A nanosheet of WS<sub>2</sub> (tungsten disulfide) (bilayer, 180° twist, S on top of W) was studied in HSE06, where its calculated smallest direct gap equals 2.387 eV. A nanosheet of WSTe (bilayer, 180° twist, S on top of W) was studied in optB86b-vdW (remark: doubtful: the gap is so narrow that the bands may be crossed or inverted), where its calculated smallest direct gap equals 0.414 eV. A nanosheet of InSe (indium monoselenide) was studied in SCAN, where its calculated smallest direct gap equals 1.994 eV. Within PBE0@PBE, a nanosheet of HfSSe (parallel-stacked bilayer, S on top of Hf) is found to have a calculated smallest direct gap of 3.190 eV. Within LDA (VWN), a nanosheet of HfSe<sub>2</sub> (hafnium diselenide) (180°-twisted bilayer with Se directly above non-interfacial Se) is found to have a calculated smallest direct gap of 1.243 eV. A nanosheet of Y<sub>2</sub>Te<sub>2</sub>Se (bilayer, 180° twist, Te on top of Y) was studied in LDA, where its calculated smallest direct gap equals 1.226 eV. Within LDA, a nanosheet of ordered GaSe<sub>0.5</sub>S<sub>0.5</sub> is found to have a calculated smallest direct gap of 2.112 eV. Within GLLB-SC, a nanosheet of CdBr<sub>2</sub> (cadmium bromide) (bilayer, 0° twist, Br atop Br) is found to have a calculated smallest direct gap of 5.252 eV.